DFT results

Calculations on monoclinic Na$_5$C$_2$H$_3$Cl$_5$ (P2/m, no. 10) with r2SCAN yield a net magnetic moment of 0.0 μB per atom. With vdW-DF3-opt2, we obtain for hexagonal CsSb$_4$O$_6$I (P6/mmm, no. 191) a net magnetic moment of 0.0 μB per atom. Calculations on tetragonal ThCoP (I4$_1$md, no. 109) with r2SCAN yield a net magnetic moment of 0.0 μB per atom. Calculations on rhombohedral Rh$_2$PdPt (R3m, no. 160) with r2SCAN (remark: the magnetic order is undecided) yield a net magnetic moment of 0.2 μB per atom. With r2SCAN+rVV10, we obtain for trigonal BiCuTe$_2$ (P3m1, no. 156) a net magnetic moment of 0.0 μB per atom. With r2SCAN, we obtain for trigonal RbLaCu$_2$Sb$_2$ (P$\bar{3}$m1, no. 164) a net magnetic moment of 0.0 μB per atom. Calculations on tetragonal UNiC$_2$ (P4/nmm, no. 129) with r2SCAN yield a net magnetic moment of 0.5 μB per atom. Calculations on PbUO4 (Pbcm) with r2SCAN yield a net magnetic moment of 0.0 μB per atom.